Simulation summary

PET-MAD-S 1.6 (machine-learned potential) run on InLuRbFrI₆ (No. 216) (remark: doubtful: the cell and its end members may not have kept one structure) finished: alloy formation enthalpy from the Fm-3m parent compounds Fr₂LuInI₆ and Rb₂LuInI₆ = 1.006 meV atom⁻¹